Compound; System; Functional; Remark; Result
HfO2 in the tetragonal P42/nmc structure with Ca replacing 3.12% of the cations, charge-balanced by vacancies on 1.56% of the O sites; coherent with the (111) plane of the polar phase at +1% biaxial strain, in its own most stable orientation, one SQS supercell (Hf31CaO63); r2SCAN+rVV10; the tetragonal cell is distorted, and is tetragonal only on average; "ECN(Ca) 6.8; average bond length of Ca 2.323 angstrom; ECN(Hf) 6.5; average bond length of Hf 2.128 angstrom; ECN(O) 3.4; average bond length of O 2.133 angstrom"
Hf0.5Zr0.5O2 in the tetragonal P42/nmc structure with Ca replacing 3.12% of the cations, charge-balanced by vacancies on 1.56% of the O sites; coherent with the (111) plane of the polar phase at -1% biaxial strain, in its own most stable orientation, one SQS supercell (Zr16Hf15CaO63); r2SCAN+rVV10; the tetragonal cell is distorted, and is tetragonal only on average; "ECN(Ca) 6.5; average bond length of Ca 2.323 angstrom; ECN(Hf) 6.6; average bond length of Hf 2.126 angstrom; ECN(Zr) 6.7; average bond length of Zr 2.150 angstrom"
monoclinic (P21/c) ZrO2 with Ca on 3.12% of the cation sites and compensating vacancies on 1.56% of the O sites; clamped to the polar phase's (111) plane at +3% biaxial strain, in its own lowest orientation, one quasi-random Zr31CaO63 cell; r2SCAN+rVV10; -; "ECN(Ca) 5.9; average bond length of Ca 2.290 angstrom; ECN(Zr) 6.6; average bond length of Zr 2.142 angstrom; ECN(O) 3.4; average bond length of O 2.143 angstrom"